fluorinated (-111)-oriented surface of monoclinic-phase HfO<sub>2</sub> with fluorine at 18.3 atoms per square nanometre, one impact of a neutral 25 eV Ne atom, perpendicular incidence, target point 0.1 Å from the highest Hf, line 0.54 Å from F lying 1.8 Å above the top and 0.10 Å from Hf lying at the top, substrate at 0 K by r2SCAN molecular dynamics (remark: not checked against measurements; one trajectory, not a mean) → final kinetic energy of the scattered Ne atom 4.60 eV, E<sub>f</sub>/E<sub>i</sub> of the scattered Ne 18.4 %, θ<sub>out</sub> of reflected Ne w.r.t. the surface normal 59 °, Ne scattering angle on reflection (0 = undeflected) 121 °